dissociative electron ionisation of isolated Ir(NO) (products: Ir⁺, NO, 2 e⁻) / ωB97M-V//ωB97X-D3(BJ) (remark: not checked against measurements; unsure, as CCSD(T) disagrees; includes a large, rough spin-orbit shift; a ground state's spin is unsure) / thermodynamic threshold energy at 0 K 11.05 eV
homogeneous gas reaction TaCl5 + H → TaCl4 + HCl (abstraction by H) / collision theory for hard spheres 5 Å across (remark: not checked against measurements; no saddle was found, and the real rate may be far lower) / log10 rate constant (upper bound, cm3 molecule-1 s-1, 100 °C, high-P limit) -8.7 / log10 rate constant (upper bound, cm3 molecule-1 s-1, 200 °C, high-P limit) -8.6 / log10 rate constant (upper bound, cm3 molecule-1 s-1, 300 °C, high-P limit) -8.6 / log10 rate constant (upper bound, cm3 molecule-1 s-1, 400 °C, high-P limit) -8.5
clean Ru(0001), bis(cyclopentadienyl)ruthenium adsorbed on a full inhibitor layer of butylphosphonic acid (bound by BuPO3H2 → PC4H10O3* + ½ H2; 5.7 per nm²), 10 Pa gas pressure, 1.57 nm² cell / transition-state theory on optB88-vdW//r²SCAN+rVV10 (remark: not checked against measurements; the reference layer relaxed to a lower form; with estimated vibrations) / common logarithm of the fraction of sites occupied by the intact molecule at equilibrium at 250 °C, disregarding reactions -5.2
the gas-phase dissociation AsHF2 → AsHF + F / B2GP-PLYP-D3(BJ)//ωB97X-D3(BJ) (remark: not checked against measurements) / bond dissociation energy at 0 K 4.59 eV
NbPt3 (P21/m), r2SCAN-relaxed structure, a < b < c / HSE06 + Boltzmann transport with a constant relaxation time (remark: the same calculation in r2SCAN missed its lab check on Hall coefficients for a constant mean free path; the mean Hall coefficient's sign depends on the scattering that is assumed; so anisotropic that a polycrystal's value can lie far from the mean) / ordinary Hall effect (OHE) coefficient averaged over orientations at 295 K (weak field, negative for electrons) 1.60 ×10⁻¹⁰ m³/C
a 3-layer stack of WS2 in AbA BcB CaC stacking, sites lettered from the bottom, anions in capitals, in an applied vertical field D/ε0, positive upward, atoms held fixed / r²SCAN+rVV10 (remark: not checked against measurements) / calculated bandgap at an external field of -2 V/nm 1.200 eV / calculated bandgap at an external field of -1 V/nm 1.342 eV / calculated bandgap at an external field of -0.4 V/nm 1.401 eV / calculated bandgap at an external field of 0 V/nm 1.352 eV / calculated bandgap at an external field of 0.4 V/nm 1.299 eV / calculated bandgap at an external field of 1 V/nm 1.212 eV
4H-SiC (P63mc), Sc on C's site, on the 2b site with 4 Si neighbours at a mean 1.88 Å / DD-RSH-CAM (remark: a charge may not be stable; a lower state may be missing; a further charge may be stable; this method missed its lab check) / most positive stable charge state 4 e
P2_ad → 2 P_ad on Mo(321) / harmonic transition-state theory on rev-vdW-DF2 (remark: this method missed its lab check on barriers; no saddle, as the path falls straight to the products) / lg(k_fwd/s⁻¹) at 200 °C 11.3 / lg(k_fwd/s⁻¹) at 300 °C 11.6 / lg(k_fwd/s⁻¹) at 400 °C 11.8 / base-10 logarithm of the per-site reverse rate constant in s⁻¹ at 300 °C and unit coverages -2.1
unsupported 6-cation-layer (001) slab cleaved from ferroelectric o-Hf0.5Zr0.5O2 (Pca21), each surface loses 1 O per 26 Å² cell and gains 2 F per atom lost, polar direction c, Hf and Zr ordered in alternate layers, face polarities refer to the film as cut / HSE06 on r²SCAN+rVV10 geometries (remark: not checked against measurements; the film left that phase as it relaxed, and what it became depends on the search) / excess energy normalised to surface area, averaged over both sides, taking the crystal and free HF and H2O at 0 K as zero -0.089 J m-2 / E_form referenced to monoclinic P21/c bulk and free molecular HF and H2O at 0 K 42.6 meV per cation / vacuum-level shift on going from the negatively to the positively polarised face -0.16 eV
gas-phase reaction Si(CH3)2(N(CH3)2)2 + SiH3OH → Si(CH3)2(OSiH3)(N(CH3)2) + HN(CH3)2, second reactant: a molecular model of a lone silanol, in its smallest model; surface modeled: silica / PW6B95-D3(BJ)//ωB97X-D3(BJ) (remark: not checked against measurements) / ΔH of reaction at 298 K -68.6 kJ mol⁻¹
an isolated pair of neutral Ti and Mo atoms, lowest electronic state found, positive if the Mo end is positive / scalar-relativistic r²SCAN / permanent dipole moment (PDM) at R = 0.25 Å 2.63 D / permanent dipole moment (PDM) at R = 0.3 Å 2.24 D / permanent dipole moment (PDM) at R = 0.35 Å 0.38 D / permanent dipole moment (PDM) at R = 0.4 Å -0.82 D / permanent dipole moment (PDM) at R = 0.45 Å -1.95 D / permanent dipole moment (PDM) at R = 0.5 Å -4.54 D
the aqueous equilibrium [ReO3(OH)(H2O)] ⇌ [ReO4]⁻ + H2O + H⁺ / DLPNO-CCSD(T)/CBS//B3LYP-D4 plus ωB97M-V/SMD solvation with no outer waters and a literature proton hydration energy (remark: the same calculation in ωB97M-V/SMD missed its lab check; the method's mean absolute error on like measurements is 4.4 log units) / ionisation constant pKa at 25 °C -9.3
bare Cu(111), ordered monolayer of the thiol C8H18S (R-SH → RS* + ½ H2, R = octyl), 4.55 molecules per nm², 1 per cell / r²SCAN+rVV10 on rev-vdW-DF2 geometries (remark: not checked against measurements; without the metal adatoms that real thiolates bind) / per-molecule reaction energy ΔEr (from the uncoated surface and gaseous reactant, ΔEr < 0 favorable) -1.91 eV
Ga2O3 in the amorphous phase, Ga atom (bonded to 5 O; 2.99 Å from the defect) at an O vacancy holding one H (charge -1; as H on metal; the missing O was bonded to 3 Ga; nearest metals Ga at 1.3 Å, Ga at 1.6 Å, Ga at 2.6 Å, Ga at 3.5 Å and Ga at 3.5 Å) / LAK on r²SCAN geometries (remark: such values missed their lab check; a learned potential made the glass; metals trap two of the electrons, and in HSE06 such forms are almost never as stable as charge +1) / C_Q(⁷¹Ga) 36.2 MHz
gaseous IrH(CO)4⁺, doublet, cation of: tetracarbonylhydridoiridium / ωB97X-D3(BJ) / maximum C-Ir-H angle 173 °
a 5-atom Ru cluster on a free monolayer of MoS2, with one top S in 16 missing, lowest heaped or upright form / r²SCAN+rVV10 / shortest intracluster Ru–Ru distance 2.23 Å / shortest distance to a surface S atom 2.32 Å / sum of the Bader charges of the cluster atoms 0.73 e / ms of the cluster (Hirshfeld, net) 2.1 μB / adhesion energy relative to the free cluster frozen in its supported geometry (positive = bound) 8.03 eV